Calculated properties

| compound | system | theory | remark | s contribution to the local spin moment in the PAW sphere [electrons] | n<sub>p</sub>↑ − n<sub>p</sub>↓ within the atomic PAW sphere [electrons] | atomic d spin population ρ<sub>d</sub> within the PAW radius [electrons] |
|---|---|---|---|---|---|---|
| amorphous Ga-Zn mixed oxide with a molar Ga-to-Zn ratio of 5:1 | Ga atom (neighbours O at 1.83, 1.84 and 1.85 Å; H at 1.86 Å; nearest metal Ga at 2.92 Å; 1.81 Å from the defect) at an O vacancy holding one H (charge 0; as H on metal; the missing O was bonded to 3 Ga; nearest metals Ga at 1.8 Å, Ga at 1.9 Å, Ga at 2.3 Å, Ga at 2.9 Å and Ga at 3.3 Å) | LAK on r2SCAN geometries | a learned potential made the glass; this form is never the stable one in HSE06 | 0.030 | 0.051 | 0.017 |